crystal	system	method	remark	E_mix (reference: Hf₃ZrSe₈ and ZrSn₃Se₈ sheets of the same type) [meV atom⁻¹]
HfZrSn₂Se₈	two-dimensional structure	MACE-MPA-0 (machine-learned potential)	doubtful: the cell and its end members may not have kept one structure	19.22
Hf₂ZrSnSe₈	two-dimensional structure	r2SCAN meta-GGA	doubtful: the cell and its end members may not have kept one structure	24.39